Calculated properties

Compound & Space group & System & Method & Surface energy γ relative to the bulk crystal and gas-phase H$_2$ [J m⁻²] \\
\hline
4H-germanium & P6$_3$/mmc, #194 & (0001)-oriented surface, 13.1-Å-thick slab passivated with hydrogen & DFT (PBEsol) & 0.294 \\